Computed values

According to PBEsol, CsLuGaF7 (space group Amm2) has a calculated minimum direct energy gap of 4.297 eV.
At the DD-RSH-CAM level, NaH2N (space group P-421m) ((001) plane strained biaxially by -1.5%, remaining dimensions unchanged) shows a calculated minimum direct energy gap of 6.205 eV.